DFT results

DFT-LDA run on Ca-doped wurtzite ZnO with Ca on 8.33% of cation sites, stress-free, Zn₄₄Ca₄O₄₈ SQS supercell, one configuration, monodomain (remark: not checked against measurements) finished: elastic modulus C11 = 208 GPa, elastic modulus C12 = 134 GPa, elastic modulus C13 = 120 GPa, elastic modulus C33 = 200 GPa, elastic modulus C44 = 36 GPa
r2SCAN+rVV10 run on Sc-doped wurtzite GaN with Sc on 20.8% of cation sites, stress-free, Ga₃₈Sc₁₀N₄₈ SQS supercell, one configuration, monodomain (remark: not checked against measurements) finished: elastic modulus C11 = 310 GPa, elastic modulus C12 = 140 GPa, elastic modulus C13 = 118 GPa, elastic modulus C33 = 293 GPa, elastic modulus C44 = 82 GPa